First-principles data

r²SCAN+rVV10 predicts that Sc$_{3}$In$_{3}$Te$_{4}$I$_{4}$(10-11) surface [R3m, No. 160] has a γ$_{surf}$ of 0.3 J/m2.

r²SCAN with the gap of HSE06, with independent particles gives scheelite-type CaMoO4 [I41/a] a max. principal optical refractive index extrapolated to zero photon energy of 2.04 and a Wemple–DiDomenico oscillator energy of 8.8 eV.

DFT-r2SCAN gives Mg$_{2}$Rh$_{3}$Si [R-3m, No. 166] a cell volume per atom of 15 Å³/atom.

DFT-r2SCAN predicts that Ni$_{14}$BeGe$_{5}$(103) surface [P4/nmm, No. 129] (treated as non-magnetic) has a γ$_{surf}$ of 1.8 J/m2.

DFT-HSE06 predicts that TiNiSi [F-43m, No. 216] has a calculated bandgap of 1.0 eV.

DFT-r2SCAN predicts that NaPd$_{3}$Hg$_{5}$ [P6/mmm, No. 191] has a crystallographic density D$_{x}$ of 11.12 g cm⁻³, a formation energy with respect to competing phases of 31 meV atom⁻¹, a cohesive energy (E$_{coh}$) of 1.96 eV/atom and a DOS at the Fermi level of 0.35 per eV per atom.

DFT-r2SCAN predicts that CrB-type ScSi [Cmcm, No. 63] has a G of 76 GPa and a Young modulus of 185 GPa.

DFT-r2SCAN predicts that Lu$_{3}$YO$_{6}$ [Ia-3, No. 206] (temperature: 300) has a c-axis lattice thermal conductivity at 300 K from the Boltzmann transport equation with r2SCAN of 12.72 W/m-K.

DFT-r2SCAN predicts that YSi$_{3}$O [P-3m1, No. 164] (temperature: 300) has a c-axis lattice thermal conductivity at 300 K from the Boltzmann transport equation with r2SCAN of 10.42 W/m-K.

Boltzmann equation in r²SCAN gives YFe3IrAs12 [R-3] (temperature: 300) a κ$_{l}$,avg at T = 300 K (r²SCAN) of 1.51 W/m-K, a 300 K lattice thermal conductivity (LTC) in the lowest-κ direction from r2SCAN Boltzmann transport calculations of 1.45 W/m-K, a max/min LTC anisotropy at 300 K (DFT-r2SCAN + BTE) of 1.14, an average phonon linewidth-to-frequency ratio at 300 K from the Boltzmann transport equation with r2SCAN of 2.58 % and a Wigner coherence term as a fraction of the total lattice thermal conductivity at 300 K (r2SCAN, Boltzmann transport) of 17.89 %.

DFT-r2SCAN gives Mg4In3H2 [I4/mmm] (spin-orbit: if heavy) a lowest principal value of ρ$_{e}$-ph at 300 K from r2SCAN with any correction for spin-orbit interaction of 6.86 μΩ cm, a ratio of worst-direction to best-direction resistivity in r2SCAN, after any SOC correction of 5.81, an electrical resistivity due to phonon scattering at 77 K in the Ziman approximation, using r2SCAN with any correction for spin-orbit interaction of 1.86 μΩ cm, a temperature coefficient of the phonon-limited resistivity at 300 K (r2SCAN, with any spin-orbit correction) of 0.358 % per K, a Drude relaxation time at 300 K (r2SCAN, with any spin-orbit correction) of 9.7 fs and a ħω_p (r2SCAN, incl. any SOC correction) of 7.31 eV.

r²SCAN+rVV10 with independent particles and HSE06's gap, where absorption reaches 1 per μm predicts that Mg$_{2}$TeS [P6$_{3}$/mmc, No. 194] (remark: by direct transitions alone, 1.63 eV above the indirect gap) has an E(α = 1 μm⁻¹) of 3.03 eV.

DFT-r2SCAN gives Nb$_{8}$MoC$_{9}$ [I4/mmm, No. 139] an incompressibility of 312 GPa.

r²SCAN+rVV10 gives BiNOF$_{6}$ [P-1, No. 2] a magnetization M of 0.0 μB per atom.

BSE on r²SCAN gives Si$_{2}$CN$_{4}$ [P6$_{3}$/m, No. 176] (element: C) an energy of the first C K-edge peak below the conduction band minimum (BSE) of 3.8 eV and a linear dichroism at the C 1s absorption edge of 17.30 Mb.

r²SCAN+rVV10 predicts that SiTe$_{2}$ [I-42d, No. 122] has a G of 12 GPa and a Young modulus of 30 GPa.

DFT-r2SCAN predicts that VBO$_{4}$ [P2/c, No. 13] has a magnetization M of 0.0 μB per atom.

Meep, on r²SCAN+U gives Ti$_{2}$NbO$_{6}$ [C2/m, No. 12] an extinction ratio of the wire grid at 248 nm of 30.1 dB and a wire-grid polarizer transmittance at 248 nm of 45 %.

r²SCAN, static, by perturbation theory gives CuCdBS$_{3}$ [Cc, No. 9] a powder average of the second-order non-linear coefficient d at zero frequency of 31.99 pm/V and a maximum static SHG coefficient for parallel polarizations of 50.96 pm/V.

r²SCAN with the gap of HSE06, with independent particles gives ReAlSi [P4/nmm, No. 129] an imaginary part of the film's refractive index at 365 nm of 1.14 and a thin-film refractive index (n) at λ = 365 nm of 4.97.

MPB, on r²SCAN with the gap of HSE06 gives wolframite InTaO$_{4}$ a short-wavelength limit of anomalous group-velocity dispersion in a waveguide of 576 nm.

DFT-r2SCAN gives ScNiGa$_{2}$ [Cmcm, No. 63] a magnetization M of 0.0 μB per atom.

Boltzmann transport with scattering in proportion to the density of states (r²SCAN's bands fitted to HSE06's, with spin-orbit coupling) gives α-WSi$_{2}$ a thermoelectric power of the undoped compound at 600 K, with relaxation time inversely proportional to the density of states of 2 μV/K, an n-type Seebeck coefficient S (n = 10²⁰ cm⁻³, T = 600 K, scattering rate ∝ DOS) of 2 μV/K and a thermoelectric power for 10²⁰ holes/cm³ at 600 K in the DOS scattering model of 1 μV/K.

r²SCAN+U predicts that CdZnMn2O4 [I-4] has a max. atomic moment of 4.03 Bohr magnetons, a magnetization of 0.00 T and an energy gain of the FM state over the most stable alternative spin configuration of -79 meV per magnetic atom.